Calculated properties

crystal, system, functional, remark, BE(Zr 3d5/2) relative to E_vac of the surface prior to adsorption (single-line experimental calibration) [eV]
clean monoclinic ZrO2(-111) slab, "surface Zr atom (bonded to 6 O, and to Se of the adsorbate; 0.8 Å below the adsorbate-free surface's top heavy atom; one of 2 alike) beside reacted H2Se (split into HSe (on Zr) and H (on O)), coverage 0.75 per nm²", HSE06 ΔSCF on r²SCAN+rVV10 geometries, "its lab check passed, but had no case like this; its calibration, in a metal, may not carry over; other products may be lower; less sure for a transition metal in a compound", 186.51